HSE06 ΔSCF on r2SCAN geometries gives a Zn atom (neighbours O at 1.90, 1.98, 1.99 and 2.16 Å; nearest metal Ga at 2.83 Å) in reduced-density amorphous InGaZnO$_4$ (ρ = 4.75 g cm⁻³) (quenched sample no. 1, free of defects) (remark: not checked against measurements; a learned potential made the glass) a Zn 2p binding energy relative to the average for zinc in the defect-free film of -0.16 eV.